Computed values

| crystal | case | theory | remark | W self-force constant (same in all directions) [eV/Å²] |
|---|---|---|---|---|
| 3C-carborundum | W dopant on a Si site (W_Si), net charge +2 e | HSE06 hybrid DFT | from a small supercell, whose images affect the defect strongly | 40.7 |
| cubic diamond (carbon) | W on a lattice site (W_C), neutral defect with 2 unpaired electrons | DFT (PBEsol) | from a small supercell, whose images affect the defect strongly | 48.7 |